At the r²SCAN+rVV10 level, scandium carbodiimide in C2/m, monoclinic shows a lowest optical vibration at Γ of 134 cm⁻¹ and a highest vibration at Γ, with the longitudinal shift of 2278 cm⁻¹. According to r²SCAN+rVV10, Br1 Ir1 S1 in Pmmn, orthorhombic has a lowest optical vibration at Γ of 63 cm⁻¹, a highest vibration at Γ, with the longitudinal shift of 439 cm⁻¹ and a mean frequency of the polar vibrations of 84 cm⁻¹. At the r²SCAN+rVV10 level, sodium trifluoroberyllate in P21, monoclinic shows a lowest optical vibration at Γ of 73 cm⁻¹ and a highest vibration at Γ, with the longitudinal shift of 1086 cm⁻¹. According to r²SCAN+rVV10, B2 F7 K1 in P1, triclinic has a lowest optical vibration at Γ of 37 cm⁻¹ and a highest vibration at Γ, with the longitudinal shift of 1340 cm⁻¹.